Calculated properties

Task: estimate the ωB97M-V//ωB97X-D3(BJ) result for the gas-phase dissociative ionization e⁻ + Si(allyl)Me3 → SiMe3⁺ + allyl + 2 e⁻ (remark: not checked against measurements).
Answer: thermochemical threshold E_th(0 K) 9.39 eV